Computed values

3-atom Pd cluster on the hydroxylated α-Al2O3(0001) surface (bridging OH density 15.3 nm⁻²), unreacted with the surface / rev-vdW-DF2 (remark: the same calculation in r2SCAN+rVV10 missed its lab check; the flat form isn't level) / energy of the heaped or upright form less the flat-lying form: -0.24 eV